Formula; Space group; System; Theory; Remark; Result
the reaction Ru(acac)3* → Ru(acac)2* + acac* on Ru(10-15) precovered with 5.9 NH per nm²; -; 1.69 nm² cell, acac: acetylacetonate; harmonic transition-state theory on RPBE//rev-vdW-DF2; "the layer rearranges into a higher form than its reference, and a lower one may exist; the search may have missed a lower arrangement of the layer; may be too fast, as any rise to the separated fragments isn't counted; the reactant is unbound in this method, so this means little"; "log10 of the forward rate constant in s⁻¹ (200 °C) 10.1; log10 of the forward rate constant in s⁻¹ (300 °C) 10.6; log10 of the forward rate constant in s⁻¹ (400 °C) 10.9"
HfC (hafnium carbide); Fm-3m, #225; Fe-for-C substitution (Fe_{C}); optB86b-vdW on r²SCAN geometries; not checked against measurements; solution energy (against bulk Fe and diamond) 5.75 eV
bare silicon (100) with p(2×2) dimer buckling; -; one impact of a neutral 25 eV Kr atom, incident along the normal, on a line that passes 1.79 Å from Si at the top and 0.84 Å from Si 1.4 Å below the top, slab at 0 K, depths below the host's highest atom, negative above it; r²SCAN molecular dynamics; one trajectory, not a mean; "kinetic energy of the projectile (at 50.7 fs) 13.67 eV; kinetic energy of the projectile (at 57.9 fs) 10.90 eV; kinetic energy of the projectile (at 125.9 fs) 0.53 eV; kinetic energy of the projectile (at 251.9 fs) 0.74 eV; kinetic energy of the projectile (at 347.9 fs) 3.05 eV; kinetic energy of the projectile (at 419.9 fs) 3.52 eV"
gas-phase ligand transfer Pt(CH3)2(1,5-cod) + SiH2Cl2 → PtH(CH3)(1,5-cod) + SiHCl2CH3; -; cod: 1,5-cyclooctadiene; ωB97X-D3(BJ); -; "Pt-H distance (new bond in the first product) 1.59 Å; Pt-H Mayer bond order (new bond in the first product) 0.92; Hirshfeld charge on the Pt in the first product 0.27 e; Si-C distance (new bond in the second product) 1.85 Å; Si-C Mayer bond order (new bond in the second product) 1.15; Hirshfeld charge on the Si in the second product 0.36 e"
BAs; F-43m; under a constant hydrostatic pressure of 4 GPa, in tension along [100], other stresses relaxed, stress and strain counted from the hydrostatic state; DFT (r2SCAN); -; "true tensile stress (at 15% tensile strain) 38.6 GPa; true tensile stress (at 17.5% tensile strain) 43.7 GPa; true tensile stress (at 20% tensile strain) 48.3 GPa; true tensile stress (at 22.5% tensile strain) 52.0 GPa; true tensile stress (at 25% tensile strain) 54.7 GPa; true tensile stress (at 27.5% tensile strain) 56.6 GPa"
w-aluminum nitride; -; Li–Ti complex (Li_{Al}–Ti_{Al}), charge 0, spin 1/2, about Cs symmetry, nucleus: Li with 4 N at 1.94 to 2.34 Å, part of the defect, 2.34 Å from the atom with the most spin; DD-PBE0 on HSE06 geometries; -; "isotropic ⁷Li hyperfine coupling a -7.36 MHz; axial ⁷Li hyperfine coupling b (A∥ = a + 2b) 2.78 MHz; quadrupole coupling eQVzz/h of ⁷Li -0.37 MHz; net spin on the atom (in its Voronoi cell) 0.024 electrons"
breaking of the silicon-silicon bond in Si(OH)3-SiH(SiH3)2 (a molecular model of silicon) by the F⁻ ion in water; -; 3 further explicit waters, etchant at 1 mol/L, associative path; ωB97M-V/SMD//B3LYP-D4; this method missed its lab check; "Gibbs energy barrier at 25 °C (largest rise from the reactants or any minimum reached first) 37.4 kJ/mol; log10 of the Eyring rate per bond in s⁻¹ (25 °C, 1 mol/L of etchant) 6.2; log10 of the second-order Eyring rate constant per bond in L mol⁻¹ s⁻¹ (25 °C, dilute limit) 6.2"
aqueous-phase Sn–O bond scission via O-attack of NH2OH on the SnO2 model cluster Sn(OH)3-OSn(OH)3; -; 3 further explicit waters, etchant at 1 mol/L, a path on which the metal first binds the new group; r²SCAN-D4/SMD//B3LYP-D4; "this method missed its lab check; the metal has fewer neighbors than in many solids, so may react far more easily than its film; the metal may hold too few waters; ωB97M-V's barriers on metals are below measured ones; forms with a further bridge, which can be much lower, were left out"; "Gibbs energy barrier at 25 °C (largest rise from the reactants or any minimum reached first) 40.3 kJ/mol; log10 of the Eyring rate per bond in s⁻¹ (25 °C, 1 mol/L of etchant) 5.7"
Cl atom occupying an interfacial Si site in the NiSi2(111)/3C-SiC(111) coincidence structure (both slabs Si-terminated); -; one solute atom per 1.13 nm², matched at 9:13 surface cells, rotated by 13.9°, SiC strained by 2.9% and 2.9%; RPBE; "not checked against measurements; an idealized interface, with no sites tried inside the SiC"; segregation energy from a substitutional site in bulk NiSi2 (negative if bound) (most stable site) -1.68 eV
bare Ir(111); -; ordered monolayer of the carboxylic acid C9H18O2 (R-COOH → RCOO* + ½ H2, R = octyl), 4.49 molecules per nm², 2 per cell; rev-vdW-DF2; "this kind of calculation missed its lab check; such changes were mostly too negative"; change in work function on coating -2.18 eV
hexagonal gallium nitride; -; Si–Zn complex (Si_{Ga}–Zn_{Ga}), charge 0, atom: Si with 4 N at 1.74 to 1.79 Å, part of the defect; HSE06 ΔSCF on r²SCAN geometries; "such values missed their lab check; the frozen core may make Si's shifts 10 to 20% too large"; core-level Si 2p binding-energy shift (relative to Si on Ga's site at charge +1) -0.52 eV
amorphous Si3N4 bearing 4.3 NH2 groups and 4.3 NH groups per square nanometer; -; "C atom (in a molecule with no bond to the surface; bonded to 3 H and Si; one of 6 alike) of intact adsorbed SiMe3(NHSiMe3), coverage 0.86 per nm²"; r²SCAN on r²SCAN+rVV10 geometries; "one small patch, and a learned potential made the glass; the surface is metastable, as it has a lower form"; "Bader charge of C (ground state) -0.67 e; Bader charge of C (with the core hole, counting its charge) -1.39 e; adsorbate's gain of Bader electrons with the core hole (which overstates the charge transfer) 0.06; range of the initial-state C 1s shifts over the like atoms (highest less lowest) 0.36 eV"
aluminum (111) (clean starting surface, added chlorine coverage 1.2 nm⁻²); -; recoil ejection of AlCl from the surface, kick along the outward normal to the group fragment of 1 Al and 1 Cl as a whole, which has 6 Al-Al bonds to the surface and whose Al lies 2.18 Å below the highest atom, 0.83 nm² cell at 0 K; r²SCAN molecular dynamics; not checked against measurements; "outward kinetic energy left to the fragment of 1 Al and 1 Cl once it has escaped (estimated after a recoil of 2.819 eV) 0.03 eV; outward kinetic energy left to the fragment of 1 Al and 1 Cl once it has escaped (estimated after a recoil of 2.974 eV) 0.19 eV; outward kinetic energy left to the fragment of 1 Al and 1 Cl once it has escaped (estimated after a recoil of 3.701 eV) 0.96 eV"
clean Rh(111); -; "C atom (in C4H10NSi; bonded to 3 H and C; one of 2 alike) of reacted SiH3(NEt2) (split into C4H10NSi (on Rh) and 3 × H (on Rh)), coverage 1.01 per nm²"; r²SCAN ΔSCF on r²SCAN+rVV10 geometries; "not checked against measurements; other products may be lower"; initial-state part of the C 1s shift (relative to C bonded to 3 H and C in gaseous SiH3(NEt2), after adding the adsorbate-free surface's work function) 0.85 eV
TaN (tantalum nitride); P-62m, #189; S interstitial (S_{i}), S takes a site of N and pushes that atom out, under 1 bar of S2, if no compound forms; RPBE on rescaled r²SCAN geometries; "not checked against measurements; the small cell strains the interstitial, raising its energy"; "log10 of the solubility in S atoms per host atom (100 °C) -58.8; log10 of the solubility in S atoms per host atom (400 °C) -34.8; log10 of the solubility in S atoms per host atom (800 °C) -23.6"
gaseous GaCl2(hmds); -; name: (bis(trimethylsilyl)amido)dichlorogallium; r²SCAN-D4//ωB97X-D3(BJ); this method's mean absolute error is over its lab check's limit; vertical ionization energy 8.49 eV